Simulation summary

ZnInGaO4 (R3m, no. 160), Be-for-Ga substitution, ordered host, defect charge +1, defect density 1E20/cm³, carrier scattering of phonons omitted, direction-averaged by PBEsol (partly with r2SCAN force constants) + T-matrix and Boltzmann transport (remark: the same calculation in r2SCAN missed its lab check on dopants that give free carriers; the defect's scattering is probably a little low; the real, disordered material conducts heat much less well) -> LTC at 300 K with the defect modelled solely by changes in interatomic force constants 17.2 W/mK